{"formula": "rocksalt indium(III) nitride", "sg": "Fm-3m, No. 225", "case": "+1.5% [001] uniaxial strain, lateral dimensions fixed", "xc": "GFN1-xTB (tight binding)", "strain energy [meV/atom]": 3.019, "longitudinal stress in uniaxial tension (+) or compression (−) [GPa]": 4.081}
{"formula": "titanium orthosilicate (TiSiO4)", "sg": "Cmmm, No. 65", "case": "-1% [001] uniaxial strain", "xc": "rigid-ion Morse (force field)", "strain energy [meV/atom]": 1.064, "longitudinal stress in uniaxial tension (+) or compression (−) [GPa]": -3.663}
{"formula": "aluminium tantalate (AlTaO4)", "sg": "C2/c, No. 15", "case": "under biaxial strain of +1.5% in the (001) plane", "xc": "PBEsol", "strain energy [meV/atom]": 2.001, "⟨σ∥⟩ (tension positive) [GPa]": 2.066}
{"formula": "GeSi3O8", "sg": "Immm, No. 71", "case": "under biaxial strain of +1.5% in the (001) plane", "xc": "MACE-MPA-0 (machine-learned potential)", "strain energy [meV/atom]": 8.785, "⟨σ∥⟩ (tension positive) [GPa]": 10.71}
{"formula": "Fe8Co5Pd3", "sg": "Cmm2, No. 35", "case": "under biaxial strain of -1.5% in the (001) plane", "xc": "PET-OMat-S (machine-learned potential)", "strain energy [meV/atom]": 4.776, "⟨σ∥⟩ (tension positive) [GPa]": -4.038}
{"formula": "In5AlP3As3", "sg": "P3m1, No. 156", "case": "shear strain of +1.8% between the [11-20] and [1-100] directions", "xc": "PET-OMAD-S (machine-learned potential)", "strain energy [meV/atom]": 0.882, "shear stress component [GPa]": 0.597}
{"formula": "ScIn2GaO6", "sg": "R3", "case": "+2% biaxial strain in the (0001) plane, other dimensions held", "xc": "PBE", "remark": "doubtful", "strain energy [meV/atom]": 11.66}
{"formula": "PbCaTi2O6", "sg": "R3m, No. 160", "case": "under biaxial strain of -3% in the (0001) plane", "xc": "revPBE", "strain energy [meV/atom]": 22.16, "⟨σ∥⟩ (tension positive) [GPa]": -9.763}
{"formula": "MgCd2ZnTe4", "sg": "Cm", "case": "+2% biaxial strain in the (001) plane", "xc": "PET-OMAD-S (machine-learned potential)", "strain energy [meV/atom]": 4.144, "⟨σ∥⟩ (tension positive) [GPa]": 1.016}
{"formula": "In2GaAs3", "sg": "I-4m2", "case": "-1.5% biaxial strain in the (001) plane", "xc": "PET-OMAD-S (machine-learned potential)", "strain energy [meV/atom]": 2.990, "⟨σ∥⟩ (tension positive) [GPa]": -1.226}
{"formula": "Ga3AlP2As2", "sg": "Cm, No. 8", "case": "-1.5% [001] uniaxial strain", "xc": "GFN1-xTB (tight binding)", "strain energy [meV/atom]": 1.401, "longitudinal stress in uniaxial tension (+) or compression (−) [GPa]": -1.349}
{"formula": "h-BN", "sg": "P63/mmc", "case": "-0.8% uniaxial strain along [11-20]", "xc": "LDA", "strain energy [meV/atom]": 1.601, "longitudinal stress in uniaxial tension (+) or compression (−) [GPa]": -7.079}
{"formula": "RhPd", "sg": "P4/mmm, No. 123", "case": "-2.4% [110] uniaxial strain", "xc": "MACE-MPA-0 (machine-learned potential)", "strain energy [meV/atom]": 3.456, "longitudinal stress in uniaxial tension (+) or compression (−) [GPa]": -3.053}
{"formula": "ZrHfTi2O8", "sg": "P-1, No. 2", "case": "(001) biaxial strain, ε∥ = +2%, ε⊥ = 0", "xc": "CHGNet 0.3.0 (machine-learned potential)", "strain energy [meV/atom]": 12.61, "⟨σ∥⟩ (tension positive) [GPa]": 8.289}
{"formula": "KLaTe2", "sg": "R-3m, No. 166", "case": "+2% [1-100] uniaxial strain", "xc": "PBE", "strain energy [meV/atom]": 1.806, "longitudinal stress in uniaxial tension (+) or compression (−) [GPa]": 0.747}
{"formula": "zincblende cadmium(II) telluride", "case": "+1.2% [001] uniaxial strain", "xc": "rSCAN", "strain energy [meV/atom]": 0.352, "longitudinal stress in uniaxial tension (+) or compression (−) [GPa]": 0.296}
{"formula": "CdZn3S2Se2", "sg": "R3m, No. 160", "case": "(11-20) biaxial strain, ε∥ = +2.4%, ε⊥ = 0", "xc": "PBEsol", "strain energy [meV/atom]": 11.77, "⟨σ∥⟩ (tension positive) [GPa]": 3.380}
{"formula": "vanadyl molybdate (VMoO5)", "sg": "P4/n, No. 85", "case": "shear strain of +3.6% between the [001] and [110] directions", "xc": "PBEsol", "remark": "doubtful", "strain energy [meV/atom]": 0.904, "shear stress component [GPa]": 0.587}
{"formula": "Ba3HfTi2O9", "sg": "Pmm2, No. 25", "case": "+1.6% [010] uniaxial strain, lateral dimensions fixed", "xc": "SevenNet-0 (machine-learned potential)", "strain energy [meV/atom]": 2.850, "longitudinal stress in uniaxial tension (+) or compression (−) [GPa]": 3.977}
{"formula": "Ga2AlP3", "sg": "P3m1, No. 156", "case": "under biaxial strain of -1% in the (0001) plane", "xc": "PBEsol", "strain energy [meV/atom]": 2.695, "⟨σ∥⟩ (tension positive) [GPa]": -2.026}
{"formula": "Ta2WCo9", "sg": "R3m, No. 160", "case": "+1.5% [11-20] uniaxial strain", "xc": "PET-OMat-S (machine-learned potential)", "strain energy [meV/atom]": 2.460, "longitudinal stress in uniaxial tension (+) or compression (−) [GPa]": 4.434}
{"formula": "AlB3N4", "sg": "C2/m, No. 12", "case": "(001) biaxial strain, ε∥ = +1%, ε⊥ = 0", "xc": "rVV10", "strain energy [meV/atom]": 2.841, "⟨σ∥⟩ (tension positive) [GPa]": 4.647}
{"formula": "AuCdSn2", "sg": "P-6m2", "case": "-2.4% uniaxial strain along [11-20]", "xc": "SevenNet-l3i5 (machine-learned potential)", "strain energy [meV/atom]": 0.746, "longitudinal stress in uniaxial tension (+) or compression (−) [GPa]": -0.394}
{"formula": "ReMoO6", "sg": "P4/nmm, No. 129", "case": "under biaxial strain of -3% in the (001) plane", "xc": "MACE-MPA-0 (machine-learned potential)", "strain energy [meV/atom]": 28.59, "⟨σ∥⟩ (tension positive) [GPa]": -8.369}